Crystal & Symmetry & Case & Method & Remark & Result \\
\hline
Ca$_2$AgScTe$_4$ & P2/m, no. 10 & holes & HSE06 + spin-orbit coupling & - & Seebeck coefficient S at T = 300 K and doping concentration 1e+18 cm⁻³ 424 uV/K; Seebeck coefficient S at T = 300 K and doping concentration 1e+19 cm⁻³ 232 uV/K; Seebeck coefficient S at T = 300 K and doping concentration 1e+20 cm⁻³ 84 uV/K; Seebeck coefficient S at T = 300 K and doping concentration 1e+21 cm⁻³ 34 uV/K \\
δ-Y$_2$Si$_2$O$_7$ & Pnma, no. 62 & - & r2SCAN & without LO-TO splitting & maximum zone-center phonon frequency (no LO-TO splitting) 1052 cm^-1 \\
CdZnTe$_2$ & R3m, no. 160 & - & r2SCAN+rVV10 & - & average volume per atom 31.3 Å^3/atom \\
MgVF$_4$ & Cmmm, no. 65 & - & r2SCAN+U & - & 1D u$_{rms}$(Mg) at 298 K 0.081 Å; 1D u$_{rms}$(V) at 298 K 0.075 Å; 1D u$_{rms}$(F) at 298 K 0.101 Å \\
monoclinic double perovskite Lu$_2$NiMnO$_6$ & - & - & r2SCAN+U & without LO-TO splitting & maximum zone-center phonon frequency (no LO-TO splitting) 647 cm^-1 \\
Nowotny–Juza LiZnN & - & - & r2SCAN & - & single-crystal elastic constant C11 299 GPa; single-crystal elastic constant C12 44.1 GPa; single-crystal elastic constant C44 78.4 GPa \\
Ga3AsS3 & Cm & - & HSE06 + spin-orbit coupling & - & S (undoped, highest-σ direction, 900 K) -149 uV/K; intrinsic Seebeck coefficient along the second most conductive axis at 900 K -1035 uV/K; Seebeck coefficient S of the undoped material at 900 K along the principal axis of lowest conductivity -670 uV/K \\
AcOBr & P4/nmm, no. 129 & electrons & r2SCAN + spin-orbit coupling & - & Seebeck coefficient S at T = 900 K and doping concentration 1e+18 cm⁻³ -553 uV/K; Seebeck coefficient S at T = 900 K and doping concentration 1e+19 cm⁻³ -356 uV/K; Seebeck coefficient S at T = 900 K and doping concentration 1e+20 cm⁻³ -171 uV/K \\
SrPd(PO$_4$)$_2$ & C2/c, no. 15 & - & r2SCAN & - & first moment of the normalized strontium partial phonon density of states 122 cm^-1; first moment of the normalized palladium partial phonon density of states 270 cm^-1; first moment of the normalized phosphorus partial phonon density of states 621 cm^-1; first moment of the normalized oxygen partial phonon density of states 514 cm^-1 \\
Zr$_2$SnC MAX phase & P6$_3$/mmc, no. 194 & - & PBEsol + spin-orbit coupling & - & electron-phonon resistivity at 300 K 18.0 μΩ·cm \\
Zr$_2$NiP & P2$_1$/m, no. 11 & - & r2SCAN & - & ħΩ_p 3.1 eV; root-mean-square Fermi velocity 0.33 ×10⁶ m/s; Fermi-level density of states g(E$_F$) summed over spin 0.56 per eV per atom; λ$_{ep}$ 0.36; λ$_{tr}$ 0.37; phonon energy ħω where cumulative λ$_{tr}$(ω) reaches λ$_{tr}$/2 19 meV \\
Sr2P2Se6 & P21/c & at 300 K & r2SCAN+rVV10 & - & a-axis κ$_{ph}$ within one 100 nm crystallite 0.93 W/mK; κ$_L$ along b in a single 100 nm grain 0.90 W/mK; κ$_L$ ∥ c (within one 100 nm grain) 1.2 W/mK \\
rock salt NiO & - & - & r2SCAN+U & - & 1D u$_{rms}$(Ni) at 0 K 0.037 Å; 1D u$_{rms}$(O) at 0 K 0.052 Å \\
Ag3TaTe4 & P-43m & - & r2SCAN+rVV10 and r2SCAN & - & single-crystal elastic constant C11 42.4 GPa; single-crystal elastic constant C12 12.6 GPa; single-crystal elastic constant C44 8.2 GPa \\
AgFeO$_2$ & C2/c, no. 15 & 600 K & r2SCAN+U & - & median phonon MFP for thermal transport 4.5 nm; median velocity of the phonons responsible for heat conduction 3.1 km s⁻¹; median lifetime of heat-carrying phonons 1.5 ps \\
Cu$_2$HgGeTeS$_3$ & Cm, no. 8 & electrons & HSE06 + spin-orbit coupling & - & Seebeck coefficient S at T = 300 K and doping concentration 1e+18 cm⁻³ -234 uV/K; Seebeck coefficient S at T = 300 K and doping concentration 1e+19 cm⁻³ -88 uV/K; Seebeck coefficient S at T = 300 K and doping concentration 1e+20 cm⁻³ -44 uV/K \\
Ba$_2$SrSc$_2$O$_6$ & I4/mmm, no. 139 & - & r2SCAN & - & percent a-axis strain at 1% volumetric strain 0.28; Δc/c$_0$ in percent at a ΔV/V$_0$ of 1% 0.43 \\
CaH4P2O8 & P-1 & holes & r2SCAN + spin-orbit coupling & The holes are so heavy that they may hop rather than move in bands, which the calculation assumes & Seebeck coefficient S at T = 600 K and doping concentration 1e+18 cm⁻³ 816 uV/K; Seebeck coefficient S at T = 600 K and doping concentration 1e+19 cm⁻³ 617 uV/K; Seebeck coefficient S at T = 600 K and doping concentration 1e+20 cm⁻³ 419 uV/K; Seebeck coefficient S at T = 600 K and doping concentration 1e+21 cm⁻³ 222 uV/K \\
Pb$_2$Te$_3$ & C2/c, no. 15 & - & r2SCAN+rVV10 & without LO-TO splitting & maximum zone-center phonon frequency (no LO-TO splitting) 164 cm^-1 \\
FeTaNbO$_6$ & P4$_2$nm, no. 102 & - & HSE06 & - & clamped-ion dielectric permittivity ε(∞) 5.25; index of refraction 2.29; double refraction 0.118; reflectivity below the band gap 0.154; electronic polarizability α$_e$ 14.6 Å³ per formula unit \\
Mg$_5$TeSe$_4$ & I$\bar{4}$m2, no. 119 & - & r2SCAN+rVV10 and r2SCAN & - & single-crystal elastic constant C11 75.6 GPa; single-crystal elastic constant C12 27.7 GPa; single-crystal elastic constant C13 42.1 GPa; single-crystal elastic constant C33 58.0 GPa; single-crystal elastic constant C44 23.2 GPa; single-crystal elastic constant C66 9.9 GPa \\
CuSbAs$_2$ & I$\bar{4}$2d, no. 122 & electrons & r2SCAN + spin-orbit coupling & The undoped crystal's own electrons and holes change the coefficient by 10 μV/K or more up to 10²⁰ per cm³ at 300 K, up to 10²⁰ at 600 K and up to 10²¹ at 900 K, and the second set's often at heavier doping and lower temperature too. Those values, of which some even have their sign reversed, hang on the overlap, and on giving electrons and holes the same relaxation time. r2SCAN can close a real gap. HSE06 gives these bands no gap & Seebeck coefficient S at T = 300 K and doping concentration 1e+18 cm⁻³ 2 uV/K; Seebeck coefficient S at T = 300 K and doping concentration 1e+19 cm⁻³ 1 uV/K; Seebeck coefficient S at T = 300 K and doping concentration 1e+20 cm⁻³ -11 uV/K; Seebeck coefficient S at T = 300 K and doping concentration 1e+21 cm⁻³ -36 uV/K \\
O3-lithium cobaltate & - & - & r2SCAN+U & - & ω$_{LO}$,max 712 cm^-1 \\
SrMgO2 & Pnma & electrons & r2SCAN + spin-orbit coupling & - & Seebeck coefficient S at T = 600 K and doping concentration 1e+18 cm⁻³ -462 uV/K; Seebeck coefficient S at T = 600 K and doping concentration 1e+19 cm⁻³ -267 uV/K; Seebeck coefficient S at T = 600 K and doping concentration 1e+20 cm⁻³ -103 uV/K \\